First-principles data

| Formula | System | Theory | Remark | Segregation energy to the free surface, referenced to a substitutional solute in bulk Rh, without solute migration to another surface site after cleavage (negative favours segregation) [eV] |
|---|---|---|---|---|
| Co-doped Σ3 (111)[1-10] symmetric tilt grain boundary of fcc Rh | one segregated atom for every 0.75 nm² of boundary | DFT (r2SCAN) | not checked against measurements; the host has moments that may be an artifact | -0.11 |